Within PBE0+SOC, TiNa2Se3 (space group Imm2) (same cell size and shape as Ag2TiSe3) is found to have a theoretical bandgap of 3.15 eV. Within HSE06, Zn2MgSr (space group Amm2) is found to have a theoretical bandgap of 0.00 eV. Within PBEsol, SrHOI (space group P6_3mc) (under 3 GPa pressure) is found to have a theoretical bandgap of 3.76 eV. RbLiZnO2 (space group P3m1) (on the lattice of KLiZnO2) was studied in HSE06, where its theoretical bandgap equals 3.77 eV. Within HSE06, Nb4Zr2C3 (space group P-3m1) is found to have a theoretical bandgap of 0.00 eV. Within HSE12, ZrRh2Li (space group P4/mmm) (+1.2% shear strain between [110] and [001]) is found to have a theoretical bandgap of 0.00 eV. Within r2SCAN, MoTiGe (space group Pmmn) is found to have a theoretical bandgap of 0.00 eV. Be4S3O (space group Amm2) was studied in HSE06, where its theoretical bandgap equals 3.43 eV.